DFT results

| formula | system | method | remark | result |
|---|---|---|---|---|
| melt-quenched amorphous InGaZnO₄ (quench rate 3 K/ps) | In atom (bonded to 6 O at 2.11 to 2.47 Å), quenched sample no. 3, free of defects | HSE06 on r²SCAN geometries | such values missed their lab check, which had only other elements; a learned potential made the glass | quadrupole coupling C_Q of ¹¹⁵In -130 MHz |
| amorphous oxide with a metal composition of In:Ga:Zn = 10:1:1 | In atom (bonded to 7 O; to 6 O without the defect; 3.90 Å from the defect) at an O vacancy holding one H (charge -1; as H on metal; the missing O was bonded to 3 In; nearest metals In at 2.1 Å, In at 2.2 Å, In at 2.4 Å, Ga at 2.9 Å and In at 3.5 Å) | LAK on r²SCAN geometries | such values missed their lab check, which had only other elements; a learned potential made the glass; it may ionize in a larger cell; metals trap two of the electrons, and in HSE06 such forms are almost never as stable as charge +1; includes a lasting rearrangement of the glass | quadrupole coupling C_Q of ¹¹⁵In 135 MHz |
| a-In₂O₃ | In atom (with a share of the trapped electrons; neighbours O at 2.09, 2.20 and 2.27 Å; nearest metal In at 3.09 Å; 1.62 Å from the defect) at an O vacancy (charge 0; the missing O was bonded to 4 In; nearest metals In at 1.6 Å, In at 2.1 Å, In at 2.1 Å and In at 2.7 Å) | HSE06 on r²SCAN geometries | such values missed their lab check, which had only other elements; a learned potential made the glass; it may ionize in a larger cell; the sign means little, as η is near 1 | quadrupole coupling C_Q of ¹¹⁵In -246 MHz; field-gradient asymmetry η 0.93 |
| amorphous In-Ga-Zn oxide (In:Ga:Zn = 2:1:1) | In atom (bonded to 5 O; 3.18 Å from the defect) at interstitial H (charge +1; as a hydroxyl; nearest metals Zn at 2.3 Å, In at 2.6 Å, In at 2.7 Å, In at 2.9 Å and In at 2.9 Å) | HSE06 on r²SCAN geometries | such values missed their lab check, which had only other elements; a learned potential made the glass | quadrupole coupling C_Q of ¹¹⁵In 217 MHz |
| amorphous In-Ga oxide (In:Ga = 3:1) | In atom (bonded to 4 O; 3.44 Å from the defect) at an O vacancy holding one H (charge +1; as H on metal; the missing O was bonded to 3 In and 1 Ga; nearest metals Ga at 1.8 Å, In at 2.3 Å, In at 2.4 Å, In at 2.8 Å and In at 3.7 Å) | HSE06 on r²SCAN geometries | such values missed their lab check, which had only other elements; a learned potential made the glass | quadrupole coupling C_Q of ¹¹⁵In -290 MHz |
| amorphous oxide with a metal composition of In:Ga:Zn = 2:1:2 | In atom (bonded to 5 O; 3.55 Å from the defect) at interstitial H (charge -1; as H on metal; nearest metals Zn at 1.8 Å, In at 1.9 Å, Zn at 2.4 Å, In at 3.3 Å and Zn at 3.4 Å) | LAK on r²SCAN geometries | such values missed their lab check, which had only other elements; a learned potential made the glass; usually not the lowest form at this charge | quadrupole coupling C_Q of ¹¹⁵In 205 MHz |
| amorphous oxide with a metal composition of In:Ga:Zn = 5:1:6 | In atom (bonded to 6 O; 3.93 Å from the defect) at an O vacancy holding two H (charge 0; as two H on metals; the missing O was bonded to 2 In and 1 Ga; nearest metals Ga at 1.8 Å, In at 2.1 Å, Zn at 3.0 Å, In at 3.2 Å and Zn at 3.4 Å) | DFT (r2SCAN) | such values missed their lab check, which had only other elements; a learned potential made the glass; includes a lasting rearrangement of the glass | quadrupole coupling C_Q of ¹¹⁵In -173 MHz; field-gradient asymmetry η 0.68 |
| amorphous oxide with a metal composition of In:Ga:Zn = 4:2:3 | In atom (bonded to 6 O; 3.59 Å from the defect) at an O vacancy (charge +2; the missing O was bonded to 1 In, 1 Ga and 1 Zn; nearest metals Zn at 2.0 Å, Ga at 2.5 Å, In at 2.5 Å, Zn at 3.2 Å and Ga at 3.6 Å) | LAK on r²SCAN geometries | such values missed their lab check, which had only other elements; a learned potential made the glass | quadrupole coupling C_Q of ¹¹⁵In -200 MHz |